Computed values

Co3 Ni1 Pt1 (P3m1)
functional: EAM (force field)
elastic constant C44: 37.53 GPa
Poisson's ratio (Hill average): 0.416
longitudinal speed of sound in a polycrystal: 4.466 km/s
transverse speed of sound in a polycrystal: 1.691 km/s
elastic Debye temperature: 244.7 K